LAK on r²SCAN geometries predicts that a Zn atom (bonded to 5 O; 2.34 Å from the defect) at interstitial H (charge +1; as a hydroxyl; nearest metals Zn at 2.3 Å, Ga at 2.4 Å, Zn at 2.8 Å, In at 3.0 Å and Ga at 3.1 Å) in amorphous InGaZnO4 (remark: such values missed their lab check; a learned potential made the glass; the structure isn't a minimum in HSE06; includes a lasting rearrangement of the glass) has a quadrupole coupling C_Q of ⁶⁷Zn of -12.3 MHz.